Simulation summary

| Compound | Symmetry | Case | Functional | Near-Fermi-level density of states (DOS, window half-width ≈ 0.2 eV) [states/eV per atom] |
|---|---|---|---|---|
| Ti (1 1 1) surface | Fm-3m | 4.7 Å film | DFT-PBEsol | 2.143 |
| PtPd2Hg | C2/m | (010) surface, 7.3 Å film | vdW-DF-C09 | 1.083 |